DFT results

a Pca2_1 HfO2 (011) slab in vacuum (8 cation layers) (1 by 2 cell, polar axis c, positive face takes up 1 OH⁻ and negative face an equal number of H⁺ per 74 Å² cell) was studied in r2SCAN+rVV10 (remark: the same calculation in HSE06 missed its lab check; sensitive to the arrangement of H; the k-mesh can miss a band edge), where its bulk-based ionization potential (IP) of the positive polar face equals 6.42 eV and its bulk-referenced IP on the negative side of the polarization equals 6.94 eV.
a Pca2_1 ZrO2 (111) slab in vacuum (2 cation layers) (polar axis along c, 4 H2O adsorbed on each surface per 46 Å² cell) was studied in HSE06 on r2SCAN+rVV10 geometries (remark: not checked against measurements; some molecules are loosely bound and turn easily; sensitive to the arrangement of H; the k-mesh can miss a band edge), where its ionization potential (IP) on the positive-polarization side equals 6.49 eV, its ionization potential (IP) of the negative polar face equals 6.87 eV, its electron affinity E_vac − E_C on the side with positive bound polarization charge equals 0.99 eV, its E_vac − E_CBM at the negative polar face equals 1.36 eV and its calculated energy gap (counting any surface states) equals 5.51 eV.